ωB97X-D3(BJ) run on gaseous Hf(allyl)(NMe2)3⁻, doublet, anion of: (allyl)tris(dimethylamido)hafnium finished: Hirshfeld spin population per dimethylamido ligand = 0.03